DFT results

Crystal  Space group  Case  Method  Result
TaNi3Cu3Ga  Pmmm  -0.8% uniaxial strain along [100]  DFT (PBEsol)  density of states within about 0.2 eV of the Fermi level 0.985 states/eV per atom; energy relative to the unstrained cell 0.216 meV/atom
ordered CdSnS₀.₅Te₁.₅  Pmmm, No. 47  on the lattice of Ge2Sn2STe3  DFT (PBE)  density of states within about 0.2 eV of the Fermi level 0.206 states/eV per atom